Within DFT-HSE06, Ca on Ga's site next to Sn on Ga's site in beta-Ga2O3 in C2/m (charge +1, spin 1/2, on the Ga site with 6 O at a mean 2.00 Å and the Ga site with 6 O at a mean 2.00 Å, about C1 symmetry, nucleus: Ga with 6 O at 1.93 to 2.06 Å, 2.06 Å from the atom with the most spin) (remark: the isotropic part lacks core polarization) is found to have a principal value of A(⁶⁹Ga) closest to zero of -44.3 MHz, a middle principal value of A(⁶⁹Ga) by magnitude of -45.4 MHz and a principal value of A(⁶⁹Ga) with the greatest magnitude of -46.6 MHz. In on Ga's site next to Mn on Ga's site in wurtzite GaN in P63mc (charge 0, spin 2, about Cs symmetry, nucleus: Ga with 4 N at 1.92 to 1.96 Å, 3.22 Å from the atom with the most spin, mean of 2 alike) was studied in DFT-HSE06 (remark: the isotropic part lacks core polarization), where its principal value of A(⁶⁹Ga) closest to zero equals 13.0 MHz, its middle principal value of A(⁶⁹Ga) by magnitude equals 13.9 MHz and its principal value of A(⁶⁹Ga) with the greatest magnitude equals 16.4 MHz.